formula  symmetry  case  method  remark  result
rutile GeO2  P4_2/mnm, no. 136  Cd_Ge, charge 0, spin 1, about D2h symmetry, nucleus: Ge with 6 O at 1.87 to 1.89 Å, 3.46 Å from the atom with the most spin, mean of 4 alike  DD-PBE0 on HSE06 geometries  the isotropic part lacks core polarization  isotropic ⁷³Ge hyperfine constant 3.03 MHz; b(⁷³Ge) (hyperfine tensor with A∥ = a + 2b) -0.08 MHz
V_N–F complex near the Si(001)/Si3N4 interface  -  in the amorphous Si3N4, 0.3 Å away from interface 1  HISS  one site in one model; the defect moves or rebonds away from this site; includes a wider rearrangement of the stack; the same calculation in HSE06 missed its lab check  +2/+1 CTL with respect to the VBM of Si 0.58 eV
adsorbate-free W (110) facet  -  F atom (bonded to 2 W of the surface; one of 2 alike) of reacted CF3 (split into CF (on W) and 2 × F (on W)), surface coverage 0.88 nm⁻²  RPBE ΔSCF on r2SCAN+rVV10 geometries  its lab check passed, but had no case like this; other products may be lower  BE(F 1s) relative to the Fermi edge with single-line experimental calibration 684.45 eV
GaN  -  (Li_Ga + H_i) complex, 0 charge state, S = 1/2, symmetry close to Cs  PBEsol on HSE06 geometries  -  net spin magnetization summed over all Ga sites 0.00 electrons; net spin magnetization summed over all H sites 0.00 electrons; net spin magnetization summed over all Li sites 0.02 electrons; net spin magnetization summed over all N sites 0.97 electrons
monoclinic HfO2  P21/c  Mg on Hf's site next to interstitial Cu, charge -1  r2SCAN  such values missed their lab check, which had only other elements  Hf 4f binding energy shift relative to defect-free bulk in the initial-state approximation (single atom 3.1 Å from the defect centre) -0.25 eV; Hf 4f binding energy shift relative to defect-free bulk in the initial-state approximation (single atom 3.3 Å from the defect centre) -0.16 eV; Hf 4f binding energy shift relative to defect-free bulk in the initial-state approximation (single atom 3.5 Å from the defect centre) -0.13 eV; Hf 4f binding energy shift relative to defect-free bulk in the initial-state approximation (single atom 3.8 Å from the defect centre) -0.10 eV; Hf 4f binding energy shift relative to defect-free bulk in the initial-state approximation (single atom 4.2 Å from the defect centre) -0.35 eV
an extra H atom in amorphous W36Si14N50  -  in one cell, at the highest saddle of the easiest endless path, with nearby atoms Si 1.63, W 1.76, N 2.09 Å away, without zero-point energy  PBEsol on rescaled r2SCAN geometries  not checked against measurements; for H in metallic glasses such barriers are mostly above the measured ones; a learned potential made the glass  activation energy of permeability (per atom, from H2 gas) 1.00 eV; diffusion activation energy 1.52 eV
reaction H2O2 + Ge(OH)3(NHGeH3) → Ge(OH)3(OOH) + GeH3(NH2) in aqueous solution  -  1 mol dm⁻³ in pure water, undissociated forms, no explicit solvent  ωB97M-V/C-PCM//B3LYP-D4  checked against only a few measurements  ΔG_rxn at 25 °C 3.4 kJ mol⁻¹
4H-SiC (space group P6₃mc) with 0.781% of the C atoms replaced by Te (3.8×10²⁰ cm⁻³)  -  neutral charge state, periodic dopant images, hexagonal site coordinated by 4 Si, cell held at the pristine r2SCAN lattice, point symmetry m (Cs), SOC neglected  TASK on r2SCAN geometries  not checked against measurements; another form is close in energy, and other methods may prefer it  change in energy on doping of the lowest level arising from the conduction band edge splitting -0.976 eV; spectral weight of the lowest level of the split conduction band edge 8 %; shift with doping of the next-to-lowest level of the split conduction band minimum (CBM) -0.021 eV; CB-edge spectral weight in the 2nd-lowest split level 83 %
abstraction reaction ZrF4 + SiCl3 → ZrF3 + SiCl3F in the gas phase  -  -  PW6B95-D3(BJ)//ωB97X-D3(BJ)  the same calculation in ωB97M-V missed its lab check on activation energies  298 K activation enthalpy for the doublet channel measured from the separated-reactant asymptote 15.0 kJ mol⁻¹
SiGe:Se (F-43m, N_Se = 3.7×10²⁰ cm⁻³, 1.56% of Si sites)  -  ordered alloy at its undoped r2SCAN lattice constants, regularly spaced neutral dopants with local -43m symmetry, without spin-orbit effects  LAK on r2SCAN geometries  not checked against measurements; its carriers are neither clearly free nor bound; the conduction band edge is ill-defined  change in energy on doping of the lowest level arising from the conduction band edge splitting -0.256 eV; spectral weight of the lowest level of the split conduction band edge 27 %; shift with doping of the next-to-lowest level of the split conduction band minimum (CBM) 0.012 eV; CB-edge spectral weight in the 2nd-lowest split level 47 %; 3rd-lowest CBM sublevel shift (doped minus undoped) 0.134 eV; spectral weight of the third-lowest level of the split bottom of the conduction band 24 %
rutile TiO2  P42/mnm  vacancy of Ti, net spin 1 μB at charge -3 and 0 μB at charge -4  r2SCAN + one-dimensional multiphonon theory with HSE06 coupling  one charge is never the lowest (negative U); one charge would lose its carrier to a band; depends on the cell's size; the host also self-traps holes; from an extrapolated curve; other routes probably dominate; such values missed their lab check badly, and real capture can be far faster  direct multiphonon-emission cross section for valence-band hole capture at 300 K, q = -4 1.2e-21 cm²
Pd2Si  P-62m, no. 189  freestanding nanowire (growth direction [2-1-10], diameter 0.87 nm), Pd18Si9 per period, 27 atoms in total  r2SCAN  partly reconstructed from the ideal cut  average relaxation-induced bond strain with respect to the ideal as-cut geometry -1.5 %; largest center-to-center distance between atoms across the nanowire 7.1 Å
gaseous Ir(acac)3  -  name: tris(acetylacetonato)iridium  G0W0@ωB97X-D3(BJ)//ωB97X-D3(BJ)  not checked against measurements  vertical ionization energy from occupied level 1 (counted from the HOMO, degenerate levels as one) 7.3 eV; vertical ionization energy from occupied level 2 (counted from the HOMO, degenerate levels as one) 7.5 eV; vertical ionization energy from occupied level 3 (counted from the HOMO, degenerate levels as one) 8.4 eV; vertical ionization energy from occupied level 4 (counted from the HOMO, degenerate levels as one) 8.7 eV; vertical ionization energy from occupied level 5 (counted from the HOMO, degenerate levels as one) 9.7 eV; vertical ionization energy from occupied level 6 (counted from the HOMO, degenerate levels as one) 10.2 eV
monoclinic Ga2O3  -  (Be_Ga + Li_Ga) complex, charge 0, spin 1/2, on the Ga site with 4 O at a mean 1.84 Å and the Ga site with 4 O at a mean 1.84 Å, about C1 symmetry, nucleus: Ga with 6 O at 1.94 to 2.09 Å, 3.23 Å from the atom with the most spin  r2SCAN on HSE06 geometries  -  ⁶⁹Ga quadrupolar coupling constant CQ -19.6 MHz; N↑ − N↓ in the atom's Voronoi cell -0.003 electrons
N2 interstitial in amorphous Ga-Zn oxide with a cation ratio of Ga:Zn = 1:2  -  -  r2SCAN  a learned potential made the glass; not checked against measurements; a lower hop is often missed; one hop doesn't show how mobile it is  standard deviation σ over sites neighbouring voids of the smallest energy barrier for N2 to reach another site in one jump in the 0 charge state 0.42 eV
bare Al(111)  -  ordered monolayer of the carboxylic acid C7HF5O2 (R-COOH → RCOO* + ½ H2, R = pentafluorophenyl), 2.9 molecules per nm², 1 per cell  optB88-vdW on rev-vdW-DF2 geometries  this kind of calculation missed its lab check; such changes were mostly too negative; noisy by about 0.05 eV; a thicker slab binds a little more weakly  Φ_coated − Φ_uncoated 0.11 eV
amorphous In-Ga-Zn oxide (In:Ga:Zn = 2:1:2)  -  9 non-hydroxyl O atoms (those within 4 Å of the defect) at interstitial H (charge -1; as a hydroxyl; nearest metals Zn at 2.5 Å, In at 2.8 Å, In at 3.0 Å, In at 3.1 Å and Zn at 3.2 Å)  r2SCAN  not checked against measurements; a learned potential made the glass; metals trap two of the electrons, and in HSE06 such forms are almost never as stable as charge +1; without the cell's charged background, about 0.2 eV higher per unit of positive charge  initial-state contribution to the mean oxygen 1s binding-energy shift from the same atoms in the absence of the defect -0.04 eV
H at an interstitial site in amorphous In-Ta oxide (In:Ta = 5:1 at. ratio)  -  -  HSE06  a learned potential made the glass; not checked against measurements; the RPA puts such levels lower in energy; single trapped electrons weren't searched, and may be lower in hybrids; some of its traps are shallow in r2SCAN, and may ionise in a larger cell  std. dev. of the charge-state transition level ε(+1/-1) over sites 0.25 eV; site-to-site variation (standard deviation) of the +1/-1 level, after any energetically favorable hop at each charge 0.24 eV
bare Mo(110)  -  band of the in-plane vibration of H bonded to three Mo (mixed with the up-and-down vibration of H bonded to three Mo; the higher in wavenumber of 2 such; one mode per cell) at the reacting site after the step aniline → NHPh* + H* (aniline dissociates at a bond to H), 1.1 nm² cell  r2SCAN+rVV10  the product may have lower forms  portion of the band attributable to the stated motion 67 %
encounter complex for gas-phase formation of Nb(N(CH3)2)(CH3)3Cl and SiH3Cl from Nb(CH3)3Cl2 and SiH3N(CH3)2 by ligand exchange  -  singlet spin state  ωB97M-V//ωB97X-D3(BJ)  not checked against measurements  H(298 K) − ΣH(free reactants, 298 K) -17.0 kJ mol⁻¹
sapphire (Al2O3)  -  (C_O + N_O) complex, charge 0, C1 symmetry, local vibrational mode: the only one  HSE06 at r2SCAN's lattice  its lab check passed, but had no case like this  harmonic vibrational wavenumber 969 cm⁻¹
bond scission of adsorbed Ni(CH2CHCH2)2 that gives Ni(CH2CHCH2)* and CH2CHCH2* on the Al-terminated (10-11) surface of Ni2Al3  -  -  harmonic transition-state theory on r2SCAN+rVV10//rev-vdW-DF2  the same calculation in rev-vdW-DF2 missed its lab check on barriers  log10(k1/s⁻¹), forward step, T = 200 °C 9.9; log10(k1/s⁻¹), forward step, T = 300 °C 10.3; log10(k1/s⁻¹), forward step, T = 400 °C 10.7; log10(k_rev/s⁻¹) at 300 °C, per site at unit coverages 2.6; log10 of the probability of reaction per surface impingement from the gas at 300 °C 0.0
a single Mg adatom on bare wurtzite ZnO(10-10)  -  -  HSE06//r2SCAN+rVV10  the same calculation in r2SCAN+rVV10 missed its lab check on barriers; the adatom is metastable, as it's lower once it enters or rearranges the surface  minimum activation energy for surface diffusion by hopping 0.120 eV; activation energy for adatom hopping in the second easiest direction 1.144 eV
a-Ta2O5 with 4.7 OH/nm²  -  reaction O-H* + O-AlMe(OiPr)* → (O)2Al(OiPr)* + CH4 (later ligand exchange; following O-H* + AlMe2(OiPr) → O-AlMe(OiPr)* + CH4; the grafted Al is bonded to one O and one OH of the surface), periodic surface cell, 1.27 nm²  r2SCAN+rVV10  one patch of a glass that a learned potential made  change in activation barrier due to zero-point energy -0.09 eV